compound; symmetry; theory; result
Ag2PbCuF8; P-1; r2SCAN shifted to the HSE06 gap; n(589 nm) 3.66
Ba4Fe3O10; Cmce; r2SCAN+U shifted to the HSE06 gap; "index of refraction along a at a wavelength of 589 nm 1.62; refractive index along the b axis at 589 nm 3.51; index of refraction along c at a wavelength of 589 nm 1.61"
CaCuPtO4; C2/c; r2SCAN shifted to the HSE06 gap; "index of refraction at 25° to the a-axis for a wavelength of 589 nm 2.27; refractive index n for 589 nm light polarised nearly perpendicular to (010) 2.31; n(589 nm) at 58° from c 2.45"
CrRe2O8; C2/m; r2SCAN+U+rVV10 shifted to the HSE06 gap; n(589 nm) 1.69
Rb4LiAg3F12; Im-3m; r2SCAN shifted to the HSE06 gap; n(589 nm) 1.22
K6Co3Cl14; P1; r2SCAN+U+rVV10 shifted to the HSE06 gap; "n(589 nm) at 43° from c 1.89; refractive index n for 589 nm light polarised nearly perpendicular to (010) 2.02; index of refraction at 43° to the a-axis for a wavelength of 589 nm 2.03"
Zr2I3Cl3; Amm2; r2SCAN+rVV10 shifted to the HSE06 gap; n(589 nm) 1.66
Na3Ca2RhO6; C2/m; r2SCAN shifted to the HSE06 gap; n(589 nm) 1.47
NaSbS2; C2/m; r2SCAN shifted to the HSE06 gap; n(589 nm) 2.76
C12H10N2PtS2; C2/c; r2SCAN+rVV10 shifted to the HSE06 gap; n(589 nm) 1.45
ZrBrCl2; Amm2; r2SCAN+rVV10 shifted to the HSE06 gap; n(589 nm) 1.54
MnIn(BF4)2; P-3m1; r2SCAN+U shifted to the HSE06 gap; n(589 nm) 1.35
Ba3TiMo2O9; C2; r2SCAN+U shifted to the HSE06 gap; n(589 nm) 1.84
C15H10N4; P-1; r2SCAN+rVV10 shifted to the HSE06 gap; n(589 nm) 1.15
BaFe2CmO5; P4/mmm; r2SCAN+U shifted to the HSE06 gap; n(589 nm) 1.90
KMg(SO4)2; P-1; r2SCAN shifted to the HSE06 gap; n(589 nm) 1.03
FeI2; C2/m; r2SCAN+U+rVV10 shifted to the HSE06 gap; "n(589 nm) at 16° from c 2.27; refractive index along the b axis at 589 nm 2.35; index of refraction at 17° to the a-axis for a wavelength of 589 nm 2.45"
KNiCoF6; C2; r2SCAN+U shifted to the HSE06 gap; "n(589 nm) at 13° from c 1.49; index of refraction at 13° to the a-axis for a wavelength of 589 nm 1.54; refractive index along the b axis at 589 nm 1.56"
Sr6Rh5O15; R32; r2SCAN shifted to the HSE06 gap; n(589 nm) 2.51
AgCrO4; P21/c; r2SCAN+rVV10 shifted to the HSE06 gap; n(589 nm) 2.14
tetragonal CsAuBr3 perovskite; -; r2SCAN+rVV10 shifted to the HSE06 gap; n(589 nm) 1.55
AcMgOsO6; P312; r2SCAN shifted to the HSE06 gap; n(589 nm) 1.58
Fr2PdCl5; P4/mmm; r2SCAN+rVV10 shifted to the HSE06 gap; n(589 nm) 1.46
Ca3ZnPu2N6; C2/m; r2SCAN shifted to the HSE06 gap; "n(589 nm) at 43° from c 2.34; refractive index along the b axis at 589 nm 2.62; index of refraction at 32° to the a-axis for a wavelength of 589 nm 2.94"